Relaxed structures from a DFT study of CF2 adsorbed on Ge(110), with one H on each top Ge atom

They can include metastable forms and reference structures, such as a clean host or a free molecule. Learned potentials proposed many of the starting structures, and made any amorphous part.

A slab (CF2Ge60H24), relaxed in r2SCAN+rVV10 with the first 24 atoms held:
87
Lattice="11.9997 0 0 0 11.3135 0 0 0 27" pbc="T T F"
H 2 0.518 5
H 6 0.518 5
H 10 0.518 5
H 0 3.724 5
H 4 3.724 5
H 8 3.724 5
H 2 6.175 5
H 6 6.175 5
H 10 6.175 5
H 0 9.381 5
H 4 9.381 5
H 8 9.381 5
Ge 2 1.414 6.253
Ge 6 1.414 6.253
Ge 10 1.414 6.253
Ge 0 2.828 6.253
Ge 4 2.828 6.253
Ge 8 2.828 6.253
Ge 2 7.071 6.253
Ge 6 7.071 6.253
Ge 10 7.071 6.253
Ge 0 8.485 6.253
Ge 4 8.485 6.253
Ge 8 8.485 6.253
Ge 1.999 -0.001 8.233
Ge 6 -0.001 8.234
Ge 10.001 -0.001 8.233
Ge 0 4.243 8.234
Ge 3.999 4.242 8.233
Ge 8.001 4.242 8.233
Ge 2 5.657 8.234
Ge 6 5.652 8.226
Ge 10 5.657 8.234
Ge 0 9.899 8.233
Ge 3.999 9.901 8.233
Ge 8.001 9.901 8.233
Ge 1.999 1.411 10.227
Ge 6 1.41 10.228
Ge 10.002 1.411 10.226
Ge 0 2.83 10.227
Ge 3.999 2.825 10.223
Ge 8.002 2.825 10.223
Ge 1.999 7.073 10.227
Ge 6 7.079 10.208
Ge 10.001 7.073 10.227
Ge 0 8.491 10.229
Ge 3.998 8.489 10.229
Ge 8.002 8.489 10.229
Ge 2 0.005 12.228
Ge 6 0.004 12.231
Ge 10.001 0.006 12.228
Ge 0 4.244 12.22
Ge 3.995 4.24 12.213
Ge 8.005 4.239 12.212
Ge 6 5.642 12.188
Ge 2 5.659 12.219
Ge 10 5.658 12.219
Ge 0 9.902 12.227
Ge 4.001 9.9 12.226
Ge 7.999 9.902 12.225
Ge 6.001 7.083 14.143
Ge 2.003 1.44 14.199
Ge 6 1.441 14.2
Ge 9.997 1.44 14.199
Ge 0 2.82 14.196
Ge 4.003 2.828 14.197
Ge 7.997 2.828 14.196
Ge 1.997 7.078 14.199
Ge 10.004 7.08 14.198
Ge 0.001 8.468 14.196
Ge 3.998 8.458 14.203
Ge 8.003 8.46 14.202
H 2.005 0.542 15.45
H 9.995 0.542 15.45
H 0 3.721 15.445
H 4.012 3.74 15.439
H 7.987 3.74 15.438
H 1.992 6.177 15.446
H 10.005 6.18 15.447
H 0.001 9.363 15.45
H 6 0.545 15.452
H 4.021 9.35 15.457
H 7.979 9.351 15.457
H 5.995 5.889 15.571
C 5.901 5.866 16.801
F 4.758 6.442 17.181
F 6.879 6.593 17.344

A slab (CF2Ge60H24), relaxed in r2SCAN+rVV10 with the first 24 atoms held:
87
Lattice="11.9997 0 0 0 11.3135 0 0 0 27" pbc="T T F"
H 2 0.518 5
H 6 0.518 5
H 10 0.518 5
H 0 3.724 5
H 4 3.724 5
H 8 3.724 5
H 2 6.175 5
H 6 6.175 5
H 10 6.175 5
H 0 9.381 5
H 4 9.381 5
H 8 9.381 5
Ge 2 1.414 6.253
Ge 6 1.414 6.253
Ge 10 1.414 6.253
Ge 0 2.828 6.253
Ge 4 2.828 6.253
Ge 8 2.828 6.253
Ge 2 7.071 6.253
Ge 6 7.071 6.253
Ge 10 7.071 6.253
Ge 0 8.485 6.253
Ge 4 8.485 6.253
Ge 8 8.485 6.253
Ge 0.002 4.243 8.232
Ge 4 4.242 8.233
Ge 7.999 4.243 8.232
Ge 2.003 5.658 8.232
Ge 5.997 5.658 8.232
Ge 10 5.656 8.232
Ge 0.003 9.901 8.23
Ge 4 9.897 8.244
Ge 7.998 9.901 8.23
Ge 2.002 11.312 8.234
Ge 5.998 11.311 8.234
Ge 10 11.306 8.227
Ge 2.002 1.405 10.231
Ge 5.999 1.405 10.231
Ge 10 1.399 10.219
Ge 4 2.821 10.22
Ge 8.004 2.816 10.214
Ge 11.996 2.816 10.214
Ge 2.001 7.078 10.222
Ge 5.999 7.078 10.221
Ge 10 7.084 10.215
Ge 0.002 8.494 10.225
Ge 7.998 8.494 10.225
Ge 4 8.498 10.259
Ge 1.991 0.013 12.247
Ge 6.009 0.013 12.246
Ge 10 0 12.225
Ge 4 4.238 12.205
Ge 8.017 4.239 12.191
Ge 11.983 4.24 12.191
Ge 1.989 5.632 12.185
Ge 6.012 5.631 12.184
Ge 10 5.668 12.198
Ge 0.001 9.899 12.227
Ge 8 9.899 12.227
Ge 4 9.921 12.274
Ge 10 1.444 14.187
Ge 1.986 1.471 14.2
Ge 6.014 1.47 14.199
Ge 4 2.833 14.189
Ge 8.012 2.843 14.176
Ge 11.987 2.844 14.176
Ge 1.977 7.036 14.16
Ge 6.024 7.035 14.159
Ge 10 7.078 14.183
Ge 4.001 8.378 14.182
Ge 0.002 8.457 14.191
Ge 7.998 8.457 14.19
H 10 0.555 15.445
H 4.001 3.747 15.429
H 8.026 3.754 15.419
H 11.973 3.754 15.419
H 1.98 6.144 15.418
H 6.02 6.142 15.417
H 10 6.171 15.428
H 1.953 0.608 15.466
H 6.045 0.604 15.463
H 0.015 9.339 15.452
H 7.983 9.34 15.451
C 4.001 9.097 16.067
F 2.902 9.87 16.332
F 5.105 9.859 16.341
H 3.993 8.261 16.778

A slab (CF2Ge60H24), relaxed in r2SCAN+rVV10 with the first 24 atoms held:
87
Lattice="11.9997 0 0 0 11.3135 0 0 0 27" pbc="T T F"
H 2 0.518 5
H 6 0.518 5
H 10 0.518 5
H 0 3.724 5
H 4 3.724 5
H 8 3.724 5
H 2 6.175 5
H 6 6.175 5
H 10 6.175 5
H 0 9.381 5
H 4 9.381 5
H 8 9.381 5
Ge 2 1.414 6.253
Ge 6 1.414 6.253
Ge 10 1.414 6.253
Ge 0 2.828 6.253
Ge 4 2.828 6.253
Ge 8 2.828 6.253
Ge 2 7.071 6.253
Ge 6 7.071 6.253
Ge 10 7.071 6.253
Ge 0 8.485 6.253
Ge 4 8.485 6.253
Ge 8 8.485 6.253
Ge 2 0.001 8.234
Ge 6 0.001 8.235
Ge 0.001 4.244 8.233
Ge 4 4.243 8.233
Ge 7.999 4.245 8.233
Ge 2.001 5.656 8.233
Ge 5.999 5.656 8.233
Ge 10 5.656 8.234
Ge 0.002 9.899 8.233
Ge 4 9.9 8.234
Ge 7.999 9.899 8.233
Ge 10 11.309 8.226
Ge 2.001 1.416 10.227
Ge 5.999 1.416 10.227
Ge 10 1.422 10.208
Ge 0.002 2.833 10.229
Ge 4 2.834 10.229
Ge 7.998 2.833 10.229
Ge 2.001 7.067 10.227
Ge 5.998 7.068 10.226
Ge 10 7.067 10.229
Ge 0.002 8.482 10.223
Ge 4 8.487 10.227
Ge 7.998 8.481 10.223
Ge 2 0.002 12.219
Ge 5.999 0.002 12.219
Ge 4 4.246 12.227
Ge 8.001 4.245 12.226
Ge 11.998 4.244 12.227
Ge 2 5.662 12.228
Ge 5.999 5.662 12.228
Ge 10 5.661 12.231
Ge 0.005 9.896 12.213
Ge 4 9.901 12.22
Ge 7.995 9.896 12.213
Ge 10 11.299 12.188
Ge 9.999 1.426 14.144
Ge 2.003 1.421 14.199
Ge 5.996 1.423 14.198
Ge 0.002 2.802 14.203
Ge 3.999 2.811 14.197
Ge 7.997 2.804 14.202
Ge 1.997 7.097 14.199
Ge 6.003 7.098 14.199
Ge 10 7.098 14.2
Ge 4 8.477 14.197
Ge 8.003 8.485 14.197
Ge 11.997 8.485 14.197
H 2.007 0.521 15.447
H 5.995 0.523 15.448
H 4 9.379 15.445
H 8.012 9.397 15.439
H 11.988 9.398 15.439
H 4 3.707 15.45
H 8.022 3.694 15.457
H 11.978 3.693 15.458
H 1.995 6.199 15.45
H 6.005 6.199 15.45
H 10 6.202 15.452
H 10.002 0.234 15.573
C 10.072 0.212 16.804
F 11.199 0.808 17.206
F 9.072 0.923 17.329

A slab (CF2Ge60H24), relaxed in r2SCAN+rVV10 with the first 24 atoms held:
87
Lattice="11.9997 0 0 0 11.3135 0 0 0 27" pbc="T T F"
H 2 0.518 5
H 6 0.518 5
H 10 0.518 5
H 0 3.724 5
H 4 3.724 5
H 8 3.724 5
H 2 6.175 5
H 6 6.175 5
H 10 6.175 5
H 0 9.381 5
H 4 9.381 5
H 8 9.381 5
Ge 2 1.414 6.253
Ge 6 1.414 6.253
Ge 10 1.414 6.253
Ge 0 2.828 6.253
Ge 4 2.828 6.253
Ge 8 2.828 6.253
Ge 2 7.071 6.253
Ge 6 7.071 6.253
Ge 10 7.071 6.253
Ge 0 8.485 6.253
Ge 4 8.485 6.253
Ge 8 8.485 6.253
Ge 2 -0.001 8.234
Ge 6.001 -0.001 8.233
Ge 9.999 -0.001 8.233
Ge -0.001 4.242 8.233
Ge 4.002 4.242 8.233
Ge 8 4.243 8.234
Ge 2 5.652 8.226
Ge 6 5.657 8.234
Ge 10 5.657 8.234
Ge -0.001 9.901 8.233
Ge 4.001 9.901 8.233
Ge 8 9.9 8.233
Ge 2.001 1.41 10.228
Ge 6.001 1.411 10.227
Ge 9.999 1.411 10.226
Ge -0.001 2.825 10.223
Ge 4.002 2.825 10.223
Ge 8 2.83 10.227
Ge 2.001 7.079 10.208
Ge 6.002 7.073 10.226
Ge 9.999 7.073 10.227
Ge 4.003 8.489 10.229
Ge 8 8.491 10.229
Ge 11.998 8.489 10.229
Ge 2.002 0.004 12.231
Ge 6.001 0.005 12.228
Ge 9.999 0.006 12.227
Ge 4.006 4.24 12.213
Ge 8 4.244 12.22
Ge 11.996 4.24 12.212
Ge 2.001 5.642 12.188
Ge 6.001 5.66 12.219
Ge 10 5.659 12.219
Ge 0.002 9.903 12.224
Ge 4 9.9 12.228
Ge 8.001 9.903 12.226
Ge 1.998 7.084 14.143
Ge 2.002 1.442 14.2
Ge 5.997 1.441 14.199
Ge 10.004 1.441 14.198
Ge 0.004 2.828 14.196
Ge 3.999 2.829 14.197
Ge 8.001 2.82 14.196
Ge 6.005 7.078 14.199
Ge 9.997 7.081 14.197
Ge 4.003 8.457 14.204
Ge 8 8.469 14.196
Ge 11.997 8.462 14.201
H 10.005 0.543 15.449
H 0.013 3.74 15.438
H 3.989 3.741 15.44
H 8.001 3.722 15.445
H 6.013 6.175 15.445
H 9.997 6.181 15.446
H 8.001 9.364 15.449
H 2.001 0.546 15.452
H 5.996 0.543 15.45
H 3.98 9.35 15.459
H 0.022 9.352 15.456
H 2.008 5.894 15.572
C 2.161 5.86 16.797
F 3.348 6.383 17.119
F 1.248 6.63 17.389

A slab (CF2Ge60H24), relaxed in r2SCAN+rVV10 with the first 24 atoms held:
87
Lattice="11.9997 0 0 0 11.3135 0 0 0 27" pbc="T T F"
H 2 0.518 5
H 6 0.518 5
H 10 0.518 5
H 0 3.724 5
H 4 3.724 5
H 8 3.724 5
H 2 6.175 5
H 6 6.175 5
H 10 6.175 5
H 0 9.381 5
H 4 9.381 5
H 8 9.381 5
Ge 2 1.414 6.253
Ge 6 1.414 6.253
Ge 10 1.414 6.253
Ge 0 2.828 6.253
Ge 4 2.828 6.253
Ge 8 2.828 6.253
Ge 2 7.071 6.253
Ge 6 7.071 6.253
Ge 10 7.071 6.253
Ge 0 8.485 6.253
Ge 4 8.485 6.253
Ge 8 8.485 6.253
Ge 2.001 -0.001 8.233
Ge 9.999 -0.001 8.233
Ge 0 4.243 8.232
Ge 4 4.243 8.233
Ge 7.999 4.243 8.233
Ge 2 5.656 8.232
Ge 6 5.656 8.234
Ge 10 5.656 8.232
Ge 0 9.901 8.232
Ge 4 9.9 8.233
Ge 8 9.9 8.233
Ge 6 11.312 8.233
Ge 2 1.413 10.225
Ge 6 1.413 10.225
Ge 9.999 1.412 10.225
Ge -0.001 2.826 10.222
Ge 3.999 2.829 10.226
Ge 8 2.829 10.226
Ge 1.998 7.072 10.223
Ge 6 7.07 10.227
Ge 10.001 7.072 10.223
Ge 0 8.489 10.224
Ge 4 8.486 10.225
Ge 8 8.486 10.226
Ge 1.997 0.004 12.222
Ge 10.001 0.004 12.223
Ge -0.001 4.236 12.215
Ge 3.997 4.245 12.217
Ge 8.002 4.246 12.217
Ge 1.995 5.653 12.211
Ge 5.999 5.658 12.221
Ge 10.004 5.654 12.212
Ge -0.001 9.9 12.22
Ge 3.994 9.899 12.22
Ge 8.004 9.898 12.221
Ge 6 11.308 12.219
Ge 1.998 1.428 14.198
Ge 10.002 1.429 14.199
Ge 6.001 1.458 14.171
Ge 0 2.813 14.191
Ge 3.989 2.822 14.193
Ge 8.011 2.824 14.193
Ge 1.991 7.074 14.186
Ge 5.999 7.088 14.196
Ge 10.005 7.075 14.187
Ge 3.987 8.459 14.185
Ge 8.009 8.46 14.189
Ge 11.998 8.468 14.19
H 1.998 0.529 15.447
H 10.004 0.531 15.448
H 0 3.716 15.439
H 4 3.717 15.445
H 7.999 3.719 15.446
H 1.994 6.179 15.439
H 5.997 6.192 15.448
H 10.004 6.179 15.439
H -0.001 9.36 15.446
H 3.96 9.354 15.44
H 8.032 9.354 15.445
H 5.959 10.588 15.718
C 6.01 0.357 15.875
F 7.147 0.62 16.59
F 4.948 0.713 16.663
